Calculated properties

TaNi2 (P6/mmm); AM05; DOS within ~0.2 eV of E_F 1.287 states/eV per atom; mean magnitude of the group velocity on the Fermi surface 3.310 10⁵ m/s
GaAlP2 (C2/m), external pressure of 2 GPa; r²SCAN; softest optical mode frequency at q = 0 (negative if unstable) 77.54 1/cm